Calculated properties

hexagonal AuCuAl₂O₄ (P-6m2) by DFT (r2SCAN) => electron effective mass 0.73 m_e
orthorhombic BaCuInSn₂ (Imm2) by DFT (r2SCAN) => electron-phonon coupling constant λ 0.372, electrons' mean free path at 300 K 9.308 nm
tetragonal CaIn₂Te₄ (I4/m) by PET-OMAD-S (machine-learned potential) => formation energy -0.58 eV/atom
monoclinic Sr₆SeSTe₄ (C2/m) by DFT (PBEsol) => hole mass (harmonic mean over directions) 0.371 m_e, shear modulus (Hill average) 24.40 GPa, Young's modulus (Hill average) 60.66 GPa, highest zone-centre vibration of the computed cell 191.0 cm⁻¹, energy of mixing from Sr3SeTe2 and Sr3STe2 in the P-3m1 structure 1.084 meV/atom, Poisson's ratio (Hill average) 0.243
cubic NaCaAs (F-43m) by HLE16 => calculated band gap 2.79 eV
Sr2PtSe (P4/mmm) by DFT (r2SCAN) (remark: doubtful: two programs disagree under PBEsol) => formation energy -1.51 eV/atom
monoclinic HgZn₂Se₃ (Cc) by PET-OMat-S (machine-learned potential) => bulk modulus 50 GPa
orthorhombic CsCuSe (Cmcm) by MACE-MPA-0 (machine-learned potential) (remark: doubtful: the cell is unstable against strain in DFT) => shear modulus (Hill average) 4.35 GPa, Young's modulus (Hill average) 11.75 GPa, Poisson's ratio (Hill average) 0.350, longitudinal speed of sound in a polycrystal 2.338 km/s, transverse speed of sound in a polycrystal 1.124 km/s, elastic Debye temperature 106.4 K
Cd4BeS5 (I-4m2) by DFT (r2SCAN) => lowest optical phonon at the zone centre (negative if imaginary) 40.00 cm⁻¹
trigonal MgInP (P3m1) by PET-OMat-S (machine-learned potential) => lowest optical phonon at the zone centre (negative if imaginary) 125.7 cm⁻¹
orthorhombic Ga₂Al₂N₃P (Cmm2) by DFT (PBEsol) (remark: doubtful: the gap is so narrow that the bands may be inverted) => electron effective mass 0.30 m_e
orthorhombic Y₂PtGa (Amm2) by hybrid DFT (HSE06) => density of states within about 0.4 eV of the Fermi level 0.577 states/eV per atom
LiInP (P-3m1) by PBEsol+D3(BJ) => calculated band gap 0.40 eV
CsSiS3 (P-1) by DFT (r2SCAN) => formation energy -1.03 eV/atom
Zr2S (P63/mmc), +1.5% uniaxial strain along [0001] by HSEsol => calculated band gap 0.00 eV
tetragonal Ag₂GaBS₄ (I-4) by PBEsol+D3 => electron effective mass 0.20 m_e
KRb2Cu3As2 (R-3m) by PET-MAD-S 1.6 (machine-learned potential) => elastic constant C44 8.30 GPa, highest zone-centre vibration of the computed cell 279.7 cm⁻¹, Poisson's ratio (Hill average) 0.377, longitudinal speed of sound in a polycrystal 2.672 km/s, transverse speed of sound in a polycrystal 1.188 km/s, elastic Debye temperature 133.3 K
monoclinic Cu₂GeS₃, +1.5% equibiaxial strain in (010) by DFT (r2SCAN) => lowest optical phonon at the zone centre (negative if imaginary) 68.21 cm⁻¹
rhombohedral BaCrF₆ (R-3m), 12 GPa by DFT (r2SCAN) (remark: without LO-TO splitting) => highest zone-center phonon 679 cm-1
hexagonal Mg₂BeBN₃ (P6₃/mmc) by DFT (PBEsol) => formation energy -0.88 eV/atom
orthorhombic TaNb₂Cr₂Mo (Cmmm) by DFT (r2SCAN) => volume 15.4 Å³/atom
Ti2InN (R-3m) by DFT (r2SCAN) (remark: without LO-TO splitting) => highest zone-center phonon 576 cm-1
monoclinic Cu₂Al₂Te₃S (C2) by DFT (PBEsol) => formation energy -0.40 eV/atom
tetragonal B₇N₅P₂ (I-4m2) by vdW-DF-cx => electron effective mass 0.84 m_e
tetragonal AlB₂P₂As (I-4m2), +3% equibiaxial strain in (100) by r2SCAN+D4 => energy relative to the unstrained cell 25.38 meV/atom, mean in-plane stress, positive in tension 8.705 GPa
tetragonal CaS₂ (I4/mcm) by DFT (r2SCAN) => hole mass (harmonic mean over directions) 0.463 m_e
tetragonal AuLiCuPSe₄ (I-4), uniaxial strain ∥ [001]: +1.5%, transverse dimensions constant by hybrid DFT (HSE06) (remark: without LO-TO splitting) => highest zone-center phonon 411 cm-1
orthorhombic MgZnS₂ (Pna2₁), -0.5% equibiaxial strain in (001) by hybrid DFT (HSE06) => calculated smallest direct gap 4.045 eV
cubic RhNiP (F-43m) by SOGGA => density of states within about 0.2 eV of the Fermi level 0.513 states/eV per atom, mean Fermi velocity 4.616 10⁵ m/s, shear modulus (Hill average) 71.88 GPa, Young's modulus (Hill average) 195.9 GPa, elastic constant C11 347.8 GPa, elastic constant C12 183.1 GPa
cubic NaSrIrH₆ (F-43m) by DFT (LDA) => shear modulus (Hill average) 27.74 GPa, Young's modulus (Hill average) 69.62 GPa, elastic constant C11 84.19 GPa, elastic constant C12 28.91 GPa, elastic constant C44 27.80 GPa
monoclinic Mg₂SnS₃O (Cm), +1.8% [001]/[010] shear strain by hybrid DFT (HSE06) => calculated smallest direct gap 1.333 eV, energy relative to the unstrained cell 0.459 meV/atom, shear stress 0.380 GPa
TiAg2Sb (P4/mmm) by MS-B86bl => density of states within about 0.2 eV of the Fermi level 0.523 states/eV per atom, mean Fermi velocity 4.171 10⁵ m/s